Simulation summary

Q: What does HISS give for the (100) surface of Pt4Cu5 (I4/mmm) (15.8 Å film)?
A: The mean density of states in a window of roughly ±0.2 eV centred on EF is 0.388 states/eV per atom.

Task: estimate the DFT-r2SCAN result for BaCu (R-3m).
Answer: unit-cell edge length a 4.461 Å and cell length c 25.00 Å

Q: What does DFT-r2SCAN give for PSc2Se (R-3m)?
A: The unit-cell edge length a is 3.789 Å, the cell length c is 18.92 Å, the ρ_calc is 4.232 g/cm³, the ⟨dNN⟩ is 2.655 Å and the mean interatomic distance between phosphorus and its 6 nearest neighbouring atoms is 2.610 Å.

Task: estimate the DFT-HSE06 result for the Sb_Sn defect in MoNbSn4 (I4/mcm) (1-in-16 replacement).
Answer: mean density of states in a window of roughly ±0.4 eV centred on EF 0.432 states/eV per atom